Calculations on Ca$_{3}$Ir$_{2}$Ge$_{4}$ (C2/m) with HSE06 yield a density of states N(E) averaged over approximately E$_{F}$ ± 0.2 eV of 0.349 states/eV per atom.
With PBEsol, we obtain for the (100) facet of Au$_{6}$CuIn$_{2}$ (P4$_{2}$/mnm) (8.8 Å film) a density of states N(E) averaged over approximately E$_{F}$ ± 0.2 eV of 0.381 states/eV per atom.
Calculations on the (10$\bar{1}$0) facet of La$_{3}$Pd$_{6}$Zn$_{2}$Al (P$\bar{3}$m1) (14.7 Å film) with HSE06 yield a density of states N(E) averaged over approximately E$_{F}$ ± 0.2 eV of 0.446 states/eV per atom.
With OFR2, we obtain for Ca$_{2}$NiCuSn$_{4}$ (Amm2) a density of states N(E) averaged over approximately E$_{F}$ ± 0.2 eV of 0.376 states/eV per atom.
Calculations on SrAg$_{5}$Se$_{4}$ (Immm) with r2SCAN-L yield a density of states N(E) averaged over approximately E$_{F}$ ± 0.2 eV of 0.490 states/eV per atom.
Calculations on SrRhAuGa2 (P4/nmm) with HSE06 yield a density of states N(E) averaged over approximately E$_{F}$ ± 0.2 eV of 0.374 states/eV per atom.
With r2SCAN+SOC, we obtain for the (10$\bar{1}$0) facet of In$_{5}$Bi (R32) (6.6 Å film) (remark: doubtful: the cells may differ in a second way, such as a distortion that only some of them made, so their differences needn't come from the stated change) a density of states N(E) averaged over approximately E$_{F}$ ± 0.2 eV of 0.415 states/eV per atom.
Calculations on Sc$_{4}$Ru$_{2}$PdGa (R$\bar{3}$m) with vdW-DF3-opt1 yield a density of states N(E) averaged over approximately E$_{F}$ ± 0.2 eV of 0.489 states/eV per atom.